Computed values

Crystal	Space group	Case	Method	Remark	Substitution energy [eV]
Ti5Ge3	P63/mcm, hexagonal	Ir_{Ge} defect, substituted fraction x = 1/12	DFT-LDA	doubtful: it includes the strain energy of another functional's geometry	0.8
δ-molybdenum mononitride	P63mc, hexagonal	Ag_{Mo} defect (site 1 of 2), substituted fraction x = 1/16	DFT (PBEsol)	-	4.4
barium titanate	P21/m, monoclinic	Y_{Ba} defect, substituted fraction x = 1/6	DFT (PBEsol)	-	0.2
diamond-cubic germanium	Fd-3m, cubic	Ru_{Ge} defect, substituted fraction x = 1/54	PET-OMat-S+D3(BJ) (machine-learned potential)	-	1.8
Re2SSe3	P-1	P substituting for Se (site 2 of 3), 1 in 18	r²SCAN+D3(BJ)-ATM	-	1.2
TiCu2Al	Fm-3m, cubic	In_{Al} defect, substituted fraction x = 1/8	vdW-DF2	doubtful: it includes the strain energy of another functional's geometry	1.4
kesterite Cu2ZnGeS4	I-4	Ga substituting for Zn, 1 in 4	DFT (PBEsol)	-	1.0
scandium vanadate	Cmcm, orthorhombic	Ta_{V} defect, substituted fraction x = 1/6	AM05	doubtful: it includes the strain energy of another functional's geometry	-0.8
La4InGa2	R-3m	Mg substituting for In, 1 in 4	DFT-LDA	doubtful: it includes the strain energy of another functional's geometry	0.6
Ga3Al2PAs4	P1, triclinic	Ge_{As} defect (site 4 of 4), substituted fraction x = 1/12	r2SCAN meta-GGA	-	1.6
TaWS2Se2	-	Br_{Se} defect (next to 1 Ta and 2 W) in a sheet, substituted fraction x = 1/12	PET-OMAD-S (machine-learned potential)	-	0.0
L12 Fe3Pt	-	substitutional vanadium on the Pt site, substituted fraction x = 1/8	r2SCAN meta-GGA	doubtful	1.2
α-copper indium diselenide	-	Gd_{In} defect, substituted fraction x = 1/8	DFT (PBEsol)	-	-2.2
SrMgCu2Ga2	C2/m, monoclinic	In_{Mg} defect, substituted fraction x = 1/4	r²SCAN+SOC	doubtful: it includes the strain energy of another functional's geometry	0.5
Ca3Pt2Rh2Ge4	C2/m, monoclinic	Si_{Ge} defect (3-fold site), substituted fraction x = 1/12	MACE-MPA-0 (machine-learned potential)	-	-0.1
YGeS	I4/mmm, tetragonal	In_{Ge} defect, substituted fraction x = 1/10	DFT (PBEsol)	-	0.3